Relaxed structures from a DFT study of Ga on Si's site next to Ga on Si's site in SiC (P63mc)

They can include metastable forms and reference structures, such as a clean host or a free molecule. Learned potentials proposed many of the starting structures, and made any amorphous part.

A periodic cell (C200Ga2Si198), relaxed in r2SCAN:
400
Lattice="15.3893 0 0 -7.6947 13.3275 0 0 0 20.1545" pbc="T T T"
Si -3.078 5.332 -0.002
Si -0.001 5.332 -0.002
Si 3.077 5.332 -0.001
Si 6.155 5.332 -0.001
Si 9.233 5.332 -0.001
Si 4.616 7.996 -0.001
Si 7.694 7.996 -0.001
C 6.155 0.002 1.885
C -1.54 2.665 1.882
C 1.541 2.667 1.881
C 4.618 2.668 1.884
C 7.692 2.668 1.884
C 10.769 2.667 1.881
C -3.078 5.334 1.885
C -0.001 5.334 1.885
C 3.077 5.332 1.888
C 6.155 5.332 1.889
C 9.234 5.332 1.888
C -4.619 7.999 1.884
C -1.54 8.002 1.879
C 1.54 7.999 1.884
C 4.616 7.996 1.889
C 7.694 7.996 1.889
C -6.157 10.661 1.886
C -3.079 10.664 1.885
C 0 10.664 1.885
C 3.078 10.661 1.886
C 6.155 10.66 1.888
C -4.617 13.326 1.882
C 1.538 13.326 1.882
C 4.616 13.322 1.88
C 7.694 13.322 1.88
Si 0.004 1.771 2.502
Si 3.08 1.775 2.507
Si 6.155 1.778 2.514
Si 9.23 1.775 2.507
Si 12.307 1.771 2.502
Si -1.54 4.445 2.518
Si 1.536 4.445 2.518
Si 4.615 4.445 2.518
Si 7.695 4.445 2.518
Si 10.774 4.445 2.518
Si -3.077 7.115 2.512
Si -0.002 7.115 2.512
Si 3.076 7.109 2.519
Si 6.155 7.109 2.519
Si 9.235 7.109 2.519
Si -4.617 9.775 2.516
Si -1.54 9.776 2.514
Si 1.538 9.775 2.516
Si 4.616 9.773 2.518
Si 7.695 9.773 2.518
Si -6.156 12.437 2.514
Si -3.078 12.44 2.514
Si -0.001 12.44 2.514
Si 3.076 12.437 2.514
Si 6.155 12.436 2.514
C 0.013 1.764 4.387
C 3.089 1.772 4.396
C 6.155 1.78 4.411
C 9.222 1.772 4.396
C 12.298 1.764 4.387
C -1.54 4.442 4.409
C 1.535 4.445 4.412
C 4.615 4.446 4.415
C 7.695 4.446 4.415
C 10.776 4.445 4.412
C -3.076 7.123 4.397
C -0.003 7.123 4.397
C 3.075 7.11 4.415
C 6.155 7.109 4.416
C 9.236 7.11 4.415
C -4.616 9.778 4.411
C -1.54 9.783 4.409
C 1.537 9.778 4.411
C 4.615 9.773 4.415
C 7.695 9.773 4.415
C -6.153 12.437 4.41
C -3.076 12.442 4.411
C -0.003 12.442 4.411
C 3.074 12.437 4.41
C 6.155 12.436 4.412
Si 3.078 0.001 5.035
Si 6.155 0.005 5.037
Si 9.232 0.001 5.035
Si 1.54 2.663 5.022
Si 4.615 2.671 5.033
Si 7.696 2.671 5.033
Si 10.77 2.663 5.022
Si 13.85 2.652 5.002
Si -3.072 5.349 5.038
Si -0.007 5.349 5.038
Si 3.071 5.332 5.039
Si 6.155 5.333 5.038
Si 9.24 5.332 5.039
Si -4.613 8.001 5.036
Si -1.54 8.007 5.034
Si 1.534 8.001 5.036
Si 4.614 7.996 5.038
Si 7.696 7.996 5.038
Si -6.155 10.661 5.038
Si -3.078 10.666 5.036
Si -0.001 10.666 5.036
Si 3.076 10.661 5.038
Si 6.155 10.659 5.039
Si -7.693 13.325 5.035
Si 4.614 13.325 5.035
C 13.85 2.518 6.823
C 6.155 0.004 6.926
C 1.622 2.594 6.877
C 10.688 2.594 6.877
C 4.622 2.663 6.924
C 7.689 2.663 6.924
C 3.069 5.334 6.929
C 6.155 5.333 6.929
C 9.242 5.334 6.929
C -3.07 5.433 6.889
C -0.009 5.433 6.889
C -4.622 8.016 6.926
C -1.539 8.037 6.924
C 1.543 8.016 6.926
C 4.615 7.994 6.928
C 7.695 7.994 6.928
C -6.154 10.658 6.927
C -3.078 10.671 6.926
C -0.001 10.671 6.926
C 3.075 10.658 6.927
C 6.155 10.652 6.928
C -4.607 13.313 6.925
C 1.528 13.313 6.925
C 4.603 13.297 6.924
C 7.707 13.297 6.924
Si 1.541 0.874 7.561
Si 4.614 0.888 7.562
Si 7.696 0.888 7.562
Si 10.769 0.874 7.561
Si 13.85 0.853 7.557
Ga -0.023 3.589 7.587
Si 3.069 3.564 7.566
Si 6.155 3.566 7.567
Si 9.241 3.563 7.566
Ga 12.333 3.589 7.587
Si 1.523 6.241 7.555
Si 4.611 6.221 7.561
Si 7.699 6.221 7.561
Si 10.788 6.241 7.555
Si -1.539 6.265 7.55
Si -3.08 8.9 7.558
Si 0.001 8.9 7.558
Si 3.078 8.887 7.56
Si 6.155 8.878 7.56
Si 9.232 8.887 7.56
Si -4.617 11.545 7.561
Si 1.538 11.545 7.561
Si 4.614 11.535 7.561
Si 7.696 11.535 7.561
Si -1.539 11.555 7.559
C 1.536 0.887 9.456
C 4.615 0.889 9.455
C 7.695 0.889 9.455
C 10.774 0.887 9.456
C 13.85 0.885 9.455
C 3.071 3.553 9.457
C 6.155 3.554 9.456
C 9.24 3.553 9.457
C -1.539 6.226 9.455
C 1.533 6.221 9.455
C 4.614 6.217 9.455
C 7.696 6.217 9.455
C 10.777 6.221 9.455
C -3.078 8.89 9.455
C -0.001 8.89 9.455
C 3.077 8.884 9.455
C 6.155 8.88 9.455
C 9.233 8.884 9.455
C 4.616 11.545 9.456
C 7.694 11.545 9.456
C -4.618 11.55 9.456
C -1.539 11.553 9.455
C 1.539 11.55 9.456
C -0.006 3.557 9.563
C 12.317 3.557 9.563
Si 3.075 0 10.081
Si 6.155 0 10.08
Si 9.236 0 10.081
Si 1.526 2.663 10.1
Si 4.612 2.664 10.081
Si 7.699 2.664 10.081
Si 10.785 2.663 10.1
Si 13.85 2.66 10.12
Si -3.072 5.328 10.099
Si -0.007 5.328 10.099
Si 3.069 5.331 10.079
Si 6.155 5.331 10.081
Si 9.241 5.331 10.079
Si -4.613 7.995 10.079
Si -1.539 7.996 10.08
Si 1.535 7.995 10.079
Si 4.615 7.994 10.079
Si 7.696 7.994 10.079
Si -6.156 10.659 10.08
Si -3.078 10.663 10.08
Si -0.001 10.663 10.08
Si 3.077 10.659 10.08
Si 6.155 10.657 10.08
Si 4.618 13.325 10.08
Si 7.692 13.325 10.08
C 3.078 0 11.97
C 6.155 0.001 11.968
C 9.232 0 11.97
C 1.546 2.659 11.987
C 4.616 2.666 11.969
C 7.694 2.666 11.969
C 10.765 2.659 11.987
C 13.85 2.654 12.005
C -3.077 5.342 11.989
C -0.002 5.342 11.989
C 3.075 5.331 11.969
C 6.155 5.331 11.968
C 9.235 5.331 11.969
C -4.616 7.998 11.97
C -1.539 8.001 11.972
C 1.537 7.998 11.97
C 4.616 7.995 11.968
C 7.695 7.995 11.968
C -6.156 10.661 11.969
C -3.078 10.664 11.968
C -0.001 10.664 11.968
C 3.077 10.661 11.969
C 6.155 10.66 11.968
C -7.694 13.326 11.97
C 4.616 13.326 11.97
Si 0.002 1.773 12.614
Si 3.08 1.775 12.607
Si 6.155 1.778 12.599
Si 9.231 1.775 12.607
Si 12.308 1.773 12.614
Si -1.539 4.442 12.61
Si 1.536 4.443 12.605
Si 4.615 4.443 12.598
Si 7.696 4.443 12.598
Si 10.775 4.443 12.605
Si -3.077 7.112 12.608
Si -0.002 7.112 12.608
Si 3.075 7.108 12.598
Si 6.155 7.108 12.598
Si 9.235 7.108 12.598
Si -4.617 9.774 12.599
Si -1.539 9.775 12.599
Si 1.538 9.774 12.599
Si 4.616 9.772 12.598
Si 7.695 9.772 12.598
Si -6.156 12.438 12.599
Si -3.078 12.439 12.599
Si -0.001 12.439 12.599
Si 3.077 12.438 12.599
Si 6.155 12.437 12.599
C 0.003 1.773 14.506
C 3.081 1.775 14.5
C 6.155 1.778 14.494
C 9.23 1.775 14.5
C 12.308 1.773 14.506
C -1.539 4.443 14.504
C 1.539 4.443 14.5
C 4.616 4.443 14.494
C 7.694 4.443 14.494
C 10.772 4.443 14.5
C -3.078 7.112 14.502
C -0.001 7.112 14.502
C 3.077 7.108 14.494
C 6.155 7.108 14.493
C 9.234 7.108 14.494
C -4.617 9.774 14.494
C -1.539 9.776 14.495
C 1.538 9.774 14.494
C 4.616 9.773 14.493
C 7.694 9.773 14.493
C -6.155 12.438 14.495
C -3.078 12.44 14.494
C -0.001 12.44 14.494
C 3.076 12.438 14.495
C 6.155 12.438 14.495
Si 3.078 -0.001 15.118
Si 6.155 0.001 15.116
Si 9.232 -0.001 15.118
Si -1.539 2.664 15.121
Si 1.54 2.665 15.121
Si 4.617 2.666 15.118
Si 7.693 2.666 15.118
Si 10.77 2.665 15.121
Si -3.078 5.333 15.12
Si -0.001 5.333 15.12
Si 3.077 5.332 15.117
Si 6.155 5.332 15.116
Si 9.233 5.332 15.117
Si -4.617 7.998 15.118
Si -1.539 8 15.121
Si 1.538 7.998 15.118
Si 4.616 7.996 15.116
Si 7.694 7.996 15.116
Si -6.156 10.662 15.116
Si -3.078 10.663 15.116
Si -0.001 10.663 15.116
Si 3.077 10.662 15.116
Si 6.155 10.661 15.116
Si -7.694 13.326 15.12
Si 4.616 13.326 15.12
C 3.077 -0.001 17.006
C 6.155 0.001 17.005
C 9.233 -0.001 17.006
C -1.539 2.665 17.009
C 1.54 2.666 17.008
C 4.617 2.667 17.006
C 7.693 2.667 17.006
C 10.771 2.666 17.008
C -3.079 5.332 17.008
C 0 5.332 17.008
C 3.078 5.332 17.006
C 6.155 5.332 17.005
C 9.232 5.332 17.006
C -4.618 7.998 17.007
C -1.539 7.998 17.008
C 1.539 7.998 17.007
C 4.617 7.996 17.005
C 7.694 7.996 17.005
C -6.156 10.661 17.005
C -3.079 10.663 17.005
C 0 10.663 17.005
C 3.077 10.661 17.005
C 6.155 10.661 17.004
C 4.616 13.325 17.008
C 7.694 13.325 17.008
Si 1.538 0.888 17.635
Si 4.616 0.889 17.634
Si 7.694 0.889 17.634
Si 10.772 0.888 17.635
Si 13.85 0.888 17.635
Si 0 3.555 17.636
Si 3.078 3.556 17.635
Si 6.155 3.556 17.635
Si 9.232 3.556 17.635
Si 12.311 3.555 17.636
Si -1.54 6.221 17.636
Si 1.539 6.221 17.636
Si 4.616 6.22 17.635
Si 7.694 6.22 17.635
Si 10.771 6.221 17.636
Si -3.079 8.886 17.635
Si 0 8.886 17.635
Si 3.078 8.885 17.635
Si 6.155 8.884 17.635
Si 9.232 8.885 17.635
Si -4.618 11.55 17.634
Si 1.539 11.55 17.634
Si 4.617 11.549 17.635
Si 7.694 11.549 17.635
Si -1.539 11.551 17.634
C 1.538 0.888 19.529
C 4.616 0.889 19.529
C 7.694 0.889 19.529
C 10.772 0.888 19.529
C 13.85 0.888 19.529
C 0 3.555 19.529
C 3.078 3.556 19.529
C 6.155 3.556 19.529
C 9.232 3.556 19.529
C 12.311 3.555 19.529
C -1.54 6.221 19.53
C 1.539 6.221 19.531
C 4.616 6.22 19.531
C 7.694 6.22 19.531
C 10.771 6.221 19.531
C -3.08 8.887 19.529
C 0.001 8.887 19.529
C 3.079 8.885 19.53
C 6.155 8.884 19.531
C 9.232 8.885 19.529
C -4.618 11.55 19.529
C 1.539 11.55 19.529
C 4.617 11.548 19.529
C 7.694 11.548 19.529
C -1.539 11.551 19.529
Si 3.077 -0.001 20.149
Si 9.233 -0.001 20.149
Si -1.54 2.666 20.15
Si 1.539 2.667 20.149
Si 4.617 2.667 20.15
Si 7.693 2.667 20.15
Si 10.771 2.667 20.149
Si -1.54 7.999 20.149
Si 4.617 13.325 20.148
Si 7.694 13.325 20.148
Si 6.155 0.001 20.15
Si -4.619 7.998 20.152
Si 1.54 7.998 20.152
Si -3.079 10.663 20.151
Si 0 10.663 20.151
Si 3.078 10.661 20.152
Si 6.155 10.66 20.152
Si 9.232 10.661 20.152

A periodic cell (C200Ga2Si198, charge -1, net moment 1 μB), relaxed in r2SCAN:
400
Lattice="15.3893 0 0 -7.6947 13.3275 0 0 0 20.1545" pbc="T T T"
Si 0 0 0.001
Si 6.156 0.001 -0.002
Si -1.539 2.666 -0.001
Si 1.539 2.665 0.001
Si 4.618 2.666 -0.001
Si 7.694 2.667 -0.001
Si 3.078 5.331 0.001
Si 6.155 5.332 0.001
Si 9.232 5.332 0
Si -4.618 7.997 -0.001
Si 4.617 7.997 0.001
Si 7.694 7.997 0.001
Si -6.156 10.661 -0.001
Si -3.078 10.662 -0.002
Si 6.156 10.662 0.001
C 0.002 -0.001 1.886
C 6.157 0 1.885
C 9.231 0.001 1.882
C -1.54 2.666 1.884
C 1.54 2.664 1.886
C 4.619 2.666 1.884
C 7.694 2.667 1.887
C 10.768 2.668 1.881
C 0.002 5.334 1.882
C 3.077 5.331 1.888
C 6.155 5.332 1.889
C 9.232 5.332 1.888
C 12.307 5.334 1.881
C -4.618 7.997 1.887
C -1.541 7.998 1.882
C 1.541 7.998 1.883
C 4.616 7.997 1.889
C 7.694 7.997 1.889
C -6.155 10.66 1.884
C -3.077 10.661 1.885
C 0 10.662 1.885
C 3.078 10.66 1.883
C 6.156 10.663 1.888
C -4.613 13.326 1.879
C 4.616 13.325 1.882
Si 0.001 1.777 2.524
Si 3.082 1.773 2.515
Si 6.156 1.777 2.518
Si 9.232 1.777 2.517
Si 12.305 1.776 2.509
Si -1.541 4.449 2.509
Si 1.538 4.44 2.523
Si 4.616 4.441 2.521
Si 7.693 4.443 2.52
Si 10.771 4.443 2.518
Si -3.079 7.109 2.517
Si 0 7.112 2.511
Si 3.077 7.107 2.52
Si 6.155 7.108 2.521
Si 9.233 7.109 2.52
Si -4.617 9.774 2.518
Si -1.539 9.774 2.517
Si 1.539 9.773 2.517
Si 4.617 9.775 2.52
Si 7.695 9.775 2.521
Si -6.151 12.438 2.515
Si -3.077 12.438 2.517
Si 0 12.439 2.517
Si 3.074 12.437 2.511
Si 6.157 12.441 2.523
C -0.001 1.778 4.412
C 3.088 1.769 4.398
C 6.158 1.775 4.412
C 9.23 1.776 4.411
C 12.295 1.772 4.39
C 1.537 4.44 4.414
C 4.616 4.441 4.415
C 7.693 4.443 4.415
C 10.77 4.444 4.413
C -1.543 4.459 4.39
C -3.079 7.112 4.411
C 0 7.12 4.397
C 3.078 7.107 4.415
C 6.155 7.109 4.416
C 9.232 7.109 4.415
C -4.614 9.772 4.412
C -1.538 9.775 4.411
C 1.539 9.773 4.411
C 4.618 9.774 4.415
C 7.695 9.775 4.415
C -6.143 12.434 4.398
C -3.071 12.435 4.409
C 0 12.438 4.411
C 3.067 12.433 4.397
C 6.157 12.442 4.414
Si 9.232 -0.001 5.036
Si 12.302 -0.001 5.03
Si 1.549 2.653 5.044
Si 4.617 2.661 5.038
Si 7.693 2.665 5.039
Si 10.77 2.665 5.037
Si 13.835 2.674 5.012
Si -3.078 5.334 5.037
Si -0.004 5.34 5.03
Si 3.072 5.327 5.041
Si 6.153 5.33 5.04
Si 9.232 5.332 5.04
Si -4.617 7.998 5.039
Si -1.538 7.998 5.036
Si 1.538 7.996 5.035
Si 4.615 7.997 5.04
Si 7.694 7.999 5.04
Si -6.151 10.664 5.038
Si -3.076 10.661 5.037
Si 0.001 10.661 5.036
Si 3.078 10.663 5.035
Si 6.157 10.669 5.041
Si -7.679 13.325 5.044
Si -4.61 13.324 5.036
Si -1.537 13.326 5.037
C 13.732 2.734 6.831
C 9.216 0 6.925
C 1.627 2.606 6.892
C 4.636 2.662 6.927
C 7.691 2.667 6.928
C 10.744 2.669 6.926
C 3.075 5.325 6.93
C 6.153 5.332 6.928
C 9.226 5.336 6.929
C -0.015 5.436 6.882
C 12.294 5.354 6.926
C -4.62 8 6.928
C -1.548 8.012 6.925
C 1.541 8.005 6.925
C 4.617 7.996 6.929
C 7.692 7.999 6.928
C -6.143 10.647 6.927
C -3.072 10.658 6.926
C 0.001 10.662 6.926
C 3.071 10.656 6.925
C 6.16 10.668 6.93
C -7.599 13.281 6.892
C -4.582 13.308 6.925
C -1.533 13.325 6.926
C 4.518 13.288 6.882
Si 1.572 0.869 7.546
Si 4.627 0.884 7.555
Si 7.69 0.889 7.557
Si 10.76 0.888 7.554
Ga 13.879 0.886 7.582
Ga 0.016 3.53 7.582
Si 3.083 3.533 7.552
Si 6.157 3.553 7.558
Si 9.223 3.557 7.559
Si 12.286 3.569 7.552
Si -1.545 6.231 7.554
Si 1.534 6.216 7.558
Si 4.611 6.216 7.558
Si 7.689 6.223 7.558
Si 10.765 6.228 7.559
Si -3.081 8.889 7.557
Si -0.003 8.885 7.557
Si 3.08 8.884 7.561
Si 6.156 8.892 7.558
Si 9.235 8.884 7.558
Si -4.608 11.544 7.555
Si -1.537 11.55 7.556
Si 1.537 11.553 7.557
Si 4.617 11.556 7.558
Si 7.716 11.557 7.552
C 1.543 0.886 9.455
C 4.62 0.887 9.455
C 7.694 0.889 9.455
C 10.773 0.89 9.455
C 3.076 3.55 9.455
C 6.155 3.554 9.455
C 9.23 3.556 9.456
C 12.31 3.555 9.455
C -1.54 6.219 9.455
C 1.534 6.216 9.456
C 4.614 6.219 9.455
C 7.692 6.221 9.455
C 10.769 6.222 9.456
C -3.079 8.885 9.455
C -0.001 8.885 9.454
C 3.077 8.886 9.455
C 6.154 8.887 9.455
C 9.233 8.886 9.455
C -4.614 11.549 9.455
C -1.538 11.55 9.454
C 1.539 11.551 9.454
C 4.617 11.556 9.456
C 7.698 11.554 9.455
C 13.854 0.893 9.568
C -0.002 3.549 9.568
Si -0.001 0.009 10.094
Si 3.075 0.002 10.076
Si 6.156 0 10.076
Si 9.237 0.002 10.076
Si 12.319 0.011 10.094
Si -1.537 2.665 10.115
Si 1.531 2.662 10.094
Si 4.612 2.664 10.076
Si 7.693 2.666 10.077
Si 10.776 2.666 10.075
Si -3.077 5.328 10.075
Si -0.005 5.319 10.094
Si 3.073 5.325 10.074
Si 6.153 5.331 10.076
Si 9.232 5.332 10.076
Si -4.618 7.997 10.077
Si -1.539 7.993 10.076
Si 1.536 7.992 10.076
Si 4.616 7.997 10.076
Si 7.693 7.999 10.076
Si -6.157 10.666 10.076
Si -3.078 10.662 10.076
Si 0.001 10.662 10.076
Si 3.08 10.666 10.076
Si 6.158 10.67 10.074
C 6.156 -0.001 11.968
C 9.232 0 11.969
C 1.548 2.659 11.989
C 4.617 2.664 11.969
C 7.694 2.666 11.968
C 10.771 2.665 11.97
C 13.84 2.672 12.007
C -3.079 5.333 11.97
C -0.002 5.342 11.988
C 3.076 5.33 11.967
C 6.154 5.331 11.967
C 9.232 5.332 11.968
C -4.617 7.997 11.968
C -1.539 7.998 11.969
C 1.538 7.997 11.968
C 4.616 7.997 11.967
C 7.694 7.998 11.967
C -6.154 10.662 11.969
C -3.077 10.662 11.968
C 0 10.662 11.967
C 3.077 10.662 11.968
C 6.156 10.664 11.967
C -7.684 13.323 11.989
C -4.613 13.326 11.971
C 4.607 13.324 11.988
Si -0.001 1.778 12.608
Si 3.08 1.774 12.605
Si 6.155 1.777 12.596
Si 9.234 1.777 12.597
Si 12.308 1.776 12.611
Si -1.54 4.446 12.611
Si 1.537 4.44 12.602
Si 4.615 4.441 12.596
Si 7.694 4.443 12.596
Si 10.773 4.442 12.596
Si -3.078 7.108 12.597
Si 0 7.111 12.604
Si 3.077 7.107 12.595
Si 6.155 7.109 12.595
Si 9.233 7.109 12.596
Si -4.617 9.774 12.596
Si -1.539 9.773 12.596
Si 1.54 9.773 12.595
Si 4.617 9.775 12.595
Si 7.695 9.776 12.596
Si -6.152 12.439 12.605
Si -3.078 12.439 12.597
Si 0 12.439 12.596
Si 3.076 12.438 12.604
Si 6.156 12.442 12.602
C 0 1.777 14.505
C 3.081 1.775 14.501
C 6.156 1.777 14.493
C 9.232 1.777 14.494
C 12.307 1.776 14.506
C -1.54 4.447 14.506
C 1.539 4.443 14.499
C 4.616 4.442 14.493
C 7.694 4.443 14.493
C 10.772 4.443 14.495
C -3.078 7.109 14.494
C 0 7.112 14.5
C 3.077 7.108 14.493
C 6.155 7.108 14.492
C 9.233 7.109 14.493
C -4.616 9.774 14.493
C -1.539 9.774 14.493
C 1.539 9.774 14.493
C 4.616 9.774 14.493
C 7.695 9.774 14.493
C -6.152 12.437 14.501
C -3.077 12.438 14.494
C 0 12.439 14.493
C 3.074 12.437 14.5
C 6.155 12.439 14.499
Si 0.001 0 15.119
Si 3.08 -0.001 15.12
Si 6.156 0 15.115
Si 9.232 0 15.117
Si 12.309 -0.001 15.12
Si -1.54 2.666 15.12
Si 1.54 2.665 15.119
Si 4.617 2.665 15.117
Si 7.694 2.666 15.115
Si 10.77 2.666 15.119
Si -3.079 5.333 15.119
Si 0 5.333 15.12
Si 3.077 5.331 15.116
Si 6.155 5.331 15.114
Si 9.233 5.331 15.114
Si -4.617 7.997 15.115
Si -1.539 7.998 15.117
Si 1.539 7.998 15.117
Si 4.616 7.997 15.114
Si 7.694 7.997 15.114
Si -6.155 10.662 15.117
Si -3.078 10.662 15.115
Si 0 10.662 15.114
Si 3.077 10.661 15.117
Si 6.156 10.663 15.116
C 0 -0.001 17.008
C 3.079 -0.001 17.008
C 6.156 0 17.004
C 9.232 0.001 17.006
C 12.311 -0.001 17.008
C -1.54 2.666 17.009
C 1.54 2.666 17.008
C 4.618 2.667 17.006
C 7.694 2.666 17.004
C 10.77 2.667 17.008
C -3.08 5.332 17.008
C 0.001 5.332 17.008
C 3.079 5.332 17.006
C 6.155 5.332 17.004
C 9.232 5.332 17.004
C -4.618 7.997 17.004
C -1.54 7.997 17.006
C 1.54 7.997 17.006
C 4.617 7.996 17.004
C 7.694 7.997 17.004
C -6.156 10.661 17.006
C -3.078 10.662 17.004
C 0 10.662 17.004
C 3.078 10.661 17.006
C 6.156 10.661 17.006
Si 1.539 0.889 17.637
Si 4.617 0.889 17.636
Si 7.694 0.89 17.635
Si 10.772 0.889 17.636
Si 13.85 0.888 17.637
Si 0 3.554 17.637
Si 3.078 3.554 17.637
Si 6.156 3.555 17.635
Si 9.232 3.555 17.635
Si 12.311 3.555 17.636
Si -1.54 6.22 17.636
Si 1.54 6.22 17.636
Si 4.617 6.22 17.636
Si 7.694 6.22 17.635
Si 10.771 6.22 17.635
Si -3.079 8.885 17.635
Si 0 8.885 17.635
Si 3.078 8.885 17.635
Si 6.155 8.885 17.636
Si 9.233 8.885 17.635
Si -4.617 11.55 17.636
Si 4.617 11.55 17.636
Si -1.539 11.551 17.634
Si 1.539 11.551 17.635
Si 7.694 11.55 17.637
C 1.539 0.888 19.531
C 4.618 0.889 19.529
C 7.694 0.89 19.529
C 10.772 0.889 19.529
C 13.85 0.888 19.53
C 0 3.554 19.53
C 3.078 3.555 19.531
C 6.156 3.556 19.53
C 9.231 3.556 19.529
C 12.31 3.555 19.53
C -1.54 6.22 19.529
C 1.54 6.22 19.529
C 4.617 6.22 19.531
C 7.693 6.22 19.531
C 10.77 6.221 19.529
C -3.079 8.885 19.529
C 0 8.885 19.529
C 3.079 8.884 19.529
C 6.155 8.885 19.531
C 9.232 8.884 19.53
C -4.617 11.549 19.529
C 4.617 11.549 19.529
C 7.694 11.55 19.531
C -1.539 11.551 19.529
C 1.539 11.551 19.529
Si 3.079 -0.001 20.151
Si 9.233 0.001 20.151
Si 12.312 -0.001 20.152
Si 10.77 2.667 20.151
Si 0.001 5.331 20.152
Si 12.309 5.332 20.151
Si -1.54 7.997 20.151
Si 1.54 7.997 20.152
Si 0 10.662 20.152
Si 3.078 10.661 20.152
